[r2SCAN+D4] Al₃Ca₂(100) slab [Fdd2], 7.6 Å thick: density of states within about 0.2 eV of the Fermi level = 0.630 states/eV per atom
[HSE06+D3(BJ)] monoclinic arsenic selenide, As-site Hg (site 1 of 2), substitution level 1/16: calculated widest gap near the Fermi level = 1.537 eV, calculated gap between filled and empty levels = 0.000 eV [experimental value: undoped As2Se3 (monoclinic, P21/c): optical gap = 2.0 eV (single crystal, 10 K, direct-transition fit to absorption edge)]
[MEAM (force field)] face-centered cubic platinum(311) slab, 3.5 Å thick: surface energy = 1.87 J/m² [experimental value: Pt (Fm-3m): mean surface energy = 2.28 J/m² (solid at melting point)]
[rev-vdW-DF2] AuCuO₂ [I4₁22], Au-site Pb, substitution level 1/8: density of states within about 0.4 eV of the Fermi level = 0.443 states/eV per atom
[r2SCAN+rVV10] HfS₃Se₃Zr₂ [R3], 2D slab, 3-layer (remark: doubtful): ionization potential = 6.21 eV
[r2SCAN+SOC] tetragonal Ba₂CaO₆Re(100) slab, 5.9 Å thick (remark: doubtful: it includes the strain energy of another functional's geometry): surface energy = 1.04 J/m²
[HSE] AlInN₆Sc₄ [Pm], neutral vacancy on the Sc sublattice (site 1 of 4), 24-atom host supercell, chemical potentials taken from the elemental phases (remark: doubtful: it includes the strain energy of another functional's geometry): defect formation energy = 11.03 eV
[SG4] Ba₂PdPt(010) slab [P2₁/m], 6.9 Å thick: surface energy = 0.68 J/m²
[rVV10] STa₂ [P4/nmm], 2D slab, 1 layer thick: density of states within about 0.2 eV of the Fermi level = 0.738 states/eV per atom
[HSE] CuSScSe₂Sr(110) slab [Cmcm], 7.5 Å thick: calculated band gap = 2.41 eV
[DFT-LDA] CsRb4F5 [C2/m], (010) surface, 4.0 Å film: ionization potential = 5.45 eV
[GGA-PBEsol] Ag2GeS2Te [Imm2], (100) surface, 4.1 Å film: electron affinity = 4.03 eV
[PET-MAD-S 1.6 (machine-learned potential)] ordered Ca₂NBr₀.₅I₀.₅ [R3̄m]: energy of formation = -1.57 eV per atom
[HSE] CCsNSe(100) slab [Pnma], 4.0 Å thick: electron affinity = 1.47 eV
[HSE] Au₂Si₃Y₂ [P2₁/m], neutral antisite Au on the Si sublattice (3-fold site), 28-atom host supercell: density of states within about 0.4 eV of the Fermi level = 0.224 states/eV per atom
[vdW-DF] In2HfO5, (001) film, about 11 Å thick (on the ordered crystal's own axes): ionization potential = 6.22 eV